First-principles data

At the vdW-DF level, neutral I_Bi in LaBi2O4I in P4/mmm, no. 123 (32-atom supercell) shows a theoretical width of the largest electronic gap close to EF of 1.666 eV and a theoretical energy gap between occupied and unoccupied states of 1.666 eV. At the evGW@r²SCAN level, neutral V_O in Sr2Bi2O2Te3 in C2/m, no. 12 (27-atom supercell) shows a theoretical width of the largest electronic gap close to EF of 1.341 eV and a theoretical energy gap between occupied and unoccupied states of 1.341 eV. According to RS-DDH, neutral Te_Mo (next to 1 S, 3 Se and 2 Te) in ordered MoS0.5Se1.25Te0.25 in Pm, no. 6 (24-atom supercell) has a theoretical width of the largest electronic gap close to EF of 0.419 eV and a theoretical energy gap between occupied and unoccupied states of 0.419 eV. At the GW (G0W0@r²SCAN) level, rock-salt SrS in Fm-3m shows a theoretical width of the largest electronic gap close to EF of 3.989 eV and a theoretical energy gap between occupied and unoccupied states of 3.989 eV. As measured, SrS (Fm-3m) has a band gap of 4.3 eV (face-centred cubic).